Calculated properties

Pb2CGe (P63mc) by LDA => volume per atom 24.4 A^3/atom